Calculated properties

DFT (r2SCAN) run on FeCoB (Pnma) finished: elastic constant (C44) = 174 GPa, elastic constant (C55) = 152 GPa, elastic constant (C66) = 173 GPa